First-principles data

* FeNbF6 [Fm-3m], neutral Fe-on-Nb antisite, 32-atom cell: DFT-r2SCAN mean radial displacement of the defect's first coordination shell (positive outward) 0.048 angstrom, largest atomic shift in the host crystal 0.048 angstrom
* Fe2CrO5 [C2/c], neutral v_O (next to 1 Cr and 3 Fe), 48 atoms per supercell: DFT-PBEsol mean radial displacement of the defect's first coordination shell (positive outward) -0.024 angstrom, largest atomic shift in the host crystal 0.104 angstrom
* Sr4Sn2Bi5 [P-1], neutral v_Sn, 33 atoms per supercell: DFT-r2SCAN mean radial displacement of the defect's first coordination shell (positive outward) -0.065 angstrom, largest atomic shift in the host crystal 0.359 angstrom
* VCo6Ge [P4/mmm], neutral Co_V, 32 atoms per supercell: DFT-r2SCAN (remark: doubtful) mean radial displacement of the defect's first coordination shell (positive outward) -0.019 angstrom, largest atomic shift in the host crystal 0.023 angstrom
* In3Au3PdSn2 [P3m1], neutral v_In (6-fold site), 36 atoms per supercell: DFT-r2SCAN mean radial displacement of the defect's first coordination shell (positive outward) -0.373 angstrom, largest atomic shift in the host crystal 1.954 angstrom
* Sc2Ir3Sn2 [R3m], neutral Sc_Sn (7-fold site), 28 atoms per supercell: DFT-r2SCAN mean radial displacement of the defect's first coordination shell (positive outward) -0.014 angstrom, largest atomic shift in the host crystal 0.027 angstrom
* BaCaAu2Sb2 [P-3m1], neutral v_Ba, 24 atoms per supercell: DFT-r2SCAN mean radial displacement of the defect's first coordination shell (positive outward) -0.015 angstrom, largest atomic shift in the host crystal 0.087 angstrom
* Ga3P2As [P63mc], neutral As vacancy, 36-atom cell: DFT-r2SCAN mean radial displacement of the defect's first coordination shell (positive outward) -0.229 angstrom, largest atomic shift in the host crystal 0.395 angstrom
* Ca2RhN2 [I4/mmm], neutral v_Ca, 25 atoms per supercell: DFT-r2SCAN mean radial displacement of the defect's first coordination shell (positive outward) 0.163 angstrom, largest atomic shift in the host crystal 0.175 angstrom
* TiNi9Sb2 [P4/mmm], neutral v_Ni (site 4 of 4), 48 atoms per supercell: DFT-r2SCAN mean radial displacement of the defect's first coordination shell (positive outward) -0.015 angstrom, largest atomic shift in the host crystal 0.108 angstrom
* YScAl2N4 [P2/m], neutral Sc_Al (site 2 of 2), 32 atoms per supercell: DFT-r2SCAN mean radial displacement of the defect's first coordination shell (positive outward) 0.075 angstrom, largest atomic shift in the host crystal 0.082 angstrom
* Zr3TiN4 [P-1], neutral v_Ti, 32 atoms per supercell: DFT-r2SCAN mean radial displacement of the defect's first coordination shell (positive outward) 0.140 angstrom, largest atomic shift in the host crystal 0.149 angstrom
* InGaAl2P4 [P222_1], neutral v_P (next to 2 Al, 1 Ga and 1 In), 32 atoms per supercell: DFT-r2SCAN mean radial displacement of the defect's first coordination shell (positive outward) -0.102 angstrom, largest atomic shift in the host crystal 0.864 angstrom
* ZnAl2SeTe3 [P1], neutral v_Zn, 35 atoms per supercell: DFT-r2SCAN mean radial displacement of the defect's first coordination shell (positive outward) -0.098 angstrom, largest atomic shift in the host crystal 0.483 angstrom
* Cd3HgS3Se [Amm2], neutral Cd_Hg, 32 atoms per supercell: DFT-PBEsol mean radial displacement of the defect's first coordination shell (positive outward) -0.018 angstrom, largest atomic shift in the host crystal 0.019 angstrom
* Ge2Sb4S3Te5 [Cm], neutral v_Te (site 4 of 5), 42 atoms per supercell: r2SCAN+rVV10 mean radial displacement of the defect's first coordination shell (positive outward) -0.345 angstrom, largest atomic shift in the host crystal 0.494 angstrom
* Fe5Al3 [Im-3m], neutral Fe_Al, 32 atoms per supercell: DFT-r2SCAN mean radial displacement of the defect's first coordination shell (positive outward) -0.032 angstrom, largest atomic shift in the host crystal 0.082 angstrom
* W2IrCo [P4/mmm], neutral v_Ir, 32 atoms per supercell: DFT-r2SCAN mean radial displacement of the defect's first coordination shell (positive outward) -0.038 angstrom, largest atomic shift in the host crystal 0.087 angstrom
* InAl7N8 [Cm], neutral Al vacancy (site 1 of 5), 32-atom cell: DFT-r2SCAN mean radial displacement of the defect's first coordination shell (positive outward) 0.240 angstrom, largest atomic shift in the host crystal 0.289 angstrom
* MgCdZn6O8 [P3m1], neutral v_Zn (site 1 of 2), 32 atoms per supercell: DFT-r2SCAN mean radial displacement of the defect's first coordination shell (positive outward) 0.197 angstrom, largest atomic shift in the host crystal 0.240 angstrom
* trinickel aluminide (Ni3Al) [P6_3/mmc], neutral Al_Ni, 24 atoms per supercell: DFT-r2SCAN mean radial displacement of the defect's first coordination shell (positive outward) 0.019 angstrom, largest atomic shift in the host crystal 0.116 angstrom
* TaPd9Sb2 [P4/mmm], neutral v_Sb, 24 atoms per supercell: DFT-r2SCAN mean radial displacement of the defect's first coordination shell (positive outward) -0.034 angstrom, largest atomic shift in the host crystal 0.127 angstrom
* PdSe6Cl2 [P21/c], neutral Pd vacancy, 36-atom cell: r2SCAN+rVV10 mean radial displacement of the defect's first coordination shell (positive outward) -0.024 angstrom, largest atomic shift in the host crystal 0.370 angstrom
* Ti10VSb5 [C2], neutral Va_Ti (15-fold site), 32 atoms per supercell: DFT-r2SCAN mean radial displacement of the defect's first coordination shell (positive outward) 0.017 angstrom, largest atomic shift in the host crystal 0.110 angstrom